- reaction HF + Ge(SiH3)3(OSiH3) → GeF(SiH3)2(OSiH3) + SiH4 in aqueous solution, pure water as a continuum only, non-dissociated solutes at 1 mol/L: r²SCAN-D4/SMD//B3LYP-D4 (remark: checked against only a few measurements; the continuum hydrates HF too weakly) reaction Gibbs energy Δ_rG at 25 °C -52.0 kJ mol⁻¹
- gas-phase reaction NHCHCHNH → NHCHCNH + H: ωB97M-V//PBE0-D3(BJ) (remark: not checked against measurements) enthalpy of reaction at 298 K 395.3 kJ mol⁻¹
- Co (P63/mmc, hexagonal), Fe substituting for Co at the basal ⟨a⟩ edge dislocation, dislocation with 1/3⟨11-20⟩ Burgers vector on the (0001) slip plane, line parallel to ⟨1-100⟩, supercell length 8.7 Å per defect along the line: r²SCAN on RPBE geometries (remark: this method missed its lab check in other metals; this method wrongly puts fcc cobalt below hcp) segregation energy to the dislocation, sign chosen so that positive means attraction 0.20 eV
- a-HfO2 slab with 6.7 surface OH per nm², reaction C6H11O* + H* → C6H12O at a full inhibitor layer of 3-hexyne (bound by hexyne + H* → C6H11*; 2.5 per nm²), cell footprint 1.19 nm²: transition-state theory on rev-vdW-DF2//r²SCAN+rVV10 (remark: r2SCAN+rVV10 missed its lab check on layers' densities and losses; one patch of a glass that a learned potential made) k_B T² d ln k_fwd/dT at 250 °C 0.52 eV, log10 of the forward rate coefficient in s⁻¹ at 250 °C 8.5, log10 k_r (reverse reaction, k_r in s⁻¹) at 250 °C 11.9, Arrhenius activation energy for product desorption into the gas phase at 250 °C 0.96 eV, log10 k_des (k_des in s⁻¹) for the gaseous product at 250 °C 8.8